crystal; space group; system; functional; remark; Eb(solute–vacancy), with Eb > 0 for attraction [eV]
NbB2; P6/mmm; vacancy-mediated migration of beryllium, substitutional on the Nb site, paired with V_Nb; r²SCAN; "not checked against measurements; the ideal crystal is unstable in this method"; 0.51
HfB2; P6/mmm; vacancy-mediated migration of rhenium, substitutional on the Hf site, paired with V_Hf; RPBE on r2SCAN geometries; "not checked against measurements; may not be converged with the cell's size"; 0.77
IrAl; Pm-3m; Zn migration by the vacancy mechanism, on Ir's site, paired with a vacancy of Ir; RPBE on r2SCAN geometries; not checked against measurements; 0.01
TiB2; P6/mmm; vacancy-mediated migration of tin, substitutional on the Ti site, paired with V_Ti; optB86b-vdW on r2SCAN geometries; "not checked against measurements; may not be converged with the cell's size"; 0.56